{"formula": "surface reaction SiH₃N(CH₃)₂(ad) → SiH₂N(CH₃)₂(ad) + H(ad) on the Si termination of C54-TiSi₂(111) in the presence of 10.3 preadsorbed Cl atoms per nm²", "case": "supercell area of 1.36 nm²", "xc": "harmonic transition-state theory on RPBE//rev-vdW-DF2", "remark": "the layer has a lower arrangement that the search missed; the surface itself rearranges; counts from the reactant's rearranged layer; the top may be too high, as its layer is in a higher form than the reactant's; may include a further rebuilding of the surface; may be too fast, as any rise to the separated fragments isn't counted", "log10 of the reactive uptake coefficient at 300 °C, excluding site blocking by the layer": -28.2}
{"formula": "amorphous In-Ga-Zn-O (In:Ga:Zn = 1:4:1)", "case": "O atom (bonded to 1 In and 2 Ga; to 3 Ga without the defect; 2.86 Å from the defect) at an O vacancy (charge +2; the missing O was bonded to 1 In and 2 Ga; nearest metals In at 1.8 Å, Ga at 2.2 Å, Ga at 2.5 Å, In at 3.2 Å and Ga at 3.5 Å)", "xc": "HSE06 on r2SCAN geometries", "remark": "such values missed their lab check; a learned potential made the glass; includes a lasting rearrangement of the glass", "C_Q(¹⁷O) [MHz]": 6.35}
{"formula": "cubic trinickel aluminide (Ni₃Al)", "sg": "Pm3̄m", "case": "Ni randomly substituted for Al, defect concentration 12% on the Al sublattice, 2.9 per 100 sites overall, FM starting configuration", "xc": "LDA on PBEsol geometries", "remark": "any ferromagnetism of this host is weak, and may not be real", "average local moment magnitude [Bohr magnetons]": 0.18, "largest absolute magnetic moment on any atom [Bohr magnetons]": 0.56}
{"formula": "reaction MoCp(CO)2(NO)* → Mo(CO)2(NO)* + (Cp)* on Mo(110) precovered with 11.4 O per nm²", "case": "supercell area of 1.75 nm²", "xc": "rev-vdW-DF2", "remark": "the layer has a lower arrangement that the search missed; the layer rearranges into a higher form than its reference, and a lower one may exist", "d(Mo–C) at the transition state for the bond being cleaved [Å]": 3.46, "magnitude of the imaginary vibrational wavenumber at the saddle point, slab kept rigid [cm⁻¹]": 64, "net Bader charge of the adsorbate at the transition state [e]": -1.23, "ZPE correction to the forward barrier [eV]": -0.05}
{"formula": "zinc-blende GaSb", "sg": "F-43m", "case": "Sn on Sb's site, charge -1", "xc": "r²SCAN", "Sn displacement from the ideal lattice site [Å]": 0.01}
{"formula": "(110) surface of germanium with every outermost atom terminated by a single fluorine atom", "case": "etch step (*Ge)GeF3 + *Ge-F → *Ge + *Ge + GeF4(g) (GeF4 leaving, with a neighbour's F; once the site has reacted with 2 F2), cell area 1.36 nm²", "xc": "rev-vdW-DF2//r2SCAN+rVV10", "remark": "not checked against measurements; the atom is taken from another neighbour than the equation's", "reaction energy (to the separated products, at the best site found) [eV]": -0.10}
{"formula": "amorphous Ga-Zn mixed oxide with a molar Ga-to-Zn ratio of 5:1", "case": "O atom (bonded to 3 Ga; 3.08 Å from the defect) at an O vacancy (charge +2; the missing O was bonded to 3 Ga; nearest metals Ga at 1.6 Å, Ga at 2.2 Å, Ga at 2.6 Å, Ga at 3.3 Å and Ga at 3.4 Å)", "xc": "r²SCAN", "remark": "not checked against measurements; a learned potential made the glass; includes a lasting rearrangement of the glass; without the cell's charged background, about 0.2 eV higher per unit of positive charge; with the core hole its sign may differ", "initial-state oxygen 1s core-electron binding energy minus its mean value in the film without defects [eV]": 0.15, "initial-state O 1s core-level binding energy shift relative to the same atom in the defect-free structure [eV]": 0.28}
{"formula": "the reaction Cu(hfac)(vtms)(g) + 7/6 [AlH(CH3)2]3(g) → CuAl2(s) + Al(hfac)(CH3)2(g) + 1/2 Al(CH3)3(g) + vtms(g) + 7/2 CH4(g)", "case": "hfac: hexafluoroacetylacetonate, vtms: vinyltrimethylsilane, SiC5H12", "xc": "r2SCAN+rVV10//rev-vdW-DF2", "remark": "this method missed its lab check, putting depositions too far uphill", "reaction energy (electronic) [eV]": -3.43, "free energy of reaction, ΔG_r, at 200 °C and a partial pressure of 1 bar for each gas [eV]": -5.54, "free energy of reaction, ΔG_r, at 300 °C and a partial pressure of 1 bar for each gas [eV]": -6.00, "free energy of reaction, ΔG_r, at 400 °C and a partial pressure of 1 bar for each gas [eV]": -6.44}